First-principles data

Compound  Space group  Theory  Cell volume per atom [Å³ per atom]
V4PdZn  P4/mmm  HSE06  13.6